DFT results

With LAK on r2SCAN geometries, we obtain for an O atom (bonded to 2 In and 1 Ga at 1.83 to 2.18 Å) in non-crystalline InGaZnO4 (pristine structure from quench run 8) (remark: such values missed their lab check; a learned potential made the glass) a ¹⁷O quadrupolar coupling constant C_Q of 5.30 MHz.
Calculations on an O atom (bonded to 2 In and 2 Ga; 2.69 Å from the defect) at an O vacancy holding two H (charge 0; as two H on metals; the missing O was bonded to 2 Ga and 1 Zn; nearest metals Ga at 1.9 Å, Zn at 1.9 Å, Ga at 2.2 Å, Ga at 2.8 Å and In at 3.6 Å) in amorphous In-Ga-Zn-O (In:Ga:Zn = 2:1:1) with LAK on r2SCAN geometries (remark: such values missed their lab check; a learned potential made the glass; includes a lasting rearrangement of the glass; the sign means little, as η is near 1) yield a ¹⁷O quadrupolar coupling constant C_Q of 1.45 MHz.
With HSE06, we obtain for Al-site Hg in AlN (M_tot = 2 μ_B at q = +1, M_tot = 1 μ_B at q = 0) a mass-weighted displacement ΔQ between charge states +1 and 0 of 2.05 amu^½ Å and a largest shift in atomic position between the relaxed +1 and 0 charge states of 0.13 Å.
Calculations on a complex of a substitutional B atom and a monovacancy in Ge (at the measured lattice, charge 0, spin 1/2, about Cs symmetry, nucleus: Ge with 4 Ge at 2.45 to 2.46 Å, 6.26 Å from the atom with the most spin, mean of 2 alike) with DD-PBE0 on HSE06 geometries (remark: sensitive to the k-mesh; rough, as it's sensitive to the k-mesh; the isotropic part lacks core polarization) yield an a_iso(⁷³Ge) of -7.88 MHz and a ⁷³Ge axial hyperfine parameter b (defined by A∥ = a + 2b) of -0.97 MHz.
Calculations on an In atom (bonded to 6 O; to 5 O without the defect; 2.94 Å from the defect) at an O vacancy (charge +2; the missing O was bonded to 4 In; nearest metals In at 2.1 Å, In at 2.3 Å, In at 2.7 Å, In at 2.9 Å and In at 3.2 Å) in amorphous In-Ga-Zn-O (In:Ga:Zn = 10:1:1) with LAK on r2SCAN geometries (remark: such values missed their lab check, which had only other elements; a learned potential made the glass) yield a C_Q(¹¹⁵In) of -220 MHz.
With LAK, we obtain for BaIn2 in Imma (r2SCAN structure, axes a < b < c) a Sharvin conductance per unit area through the (001) plane of 0.0974 ×10¹⁵ S/m², a Sharvin conductance per unit area through the (100) plane of 0.134 ×10¹⁵ S/m², a Sharvin conductance per unit area through the (010) plane of 0.0819 ×10¹⁵ S/m², a Sharvin conductance per unit area through the (110) plane of 0.126 ×10¹⁵ S/m², a Sharvin conductance per unit area through the (101) plane of 0.130 ×10¹⁵ S/m² and a Sharvin conductance per unit area through the (011) plane of 0.0955 ×10¹⁵ S/m².
Calculations on interstitial N in Ni2Al3 in P-3m1, no. 164 with r2SCAN + defect scattering theory (remark: not checked against measurements) yield a direction-averaged residual resistivity per atomic percent in the dilute limit of 28.4 μΩ cm per at.%, a dilute-limit defect resistivity per at.% for current along a of 21.9 μΩ cm per at.% and a c-axis residual resistivity per atomic percent in the dilute limit of 41.3 μΩ cm per at.%.
Calculations on Al-site Cd in ordered Ga0.125Al0.875N in Cm, no. 8 (ordered compound, not a random alloy, Wyckoff site 2a, 4 × N at d_avg = 1.90 Å) with HSE06 (remark: a lower state may be missing; not checked against measurements) yield an emission linewidth at 300 K for electron capture by the 0 charge state of 0.51 eV.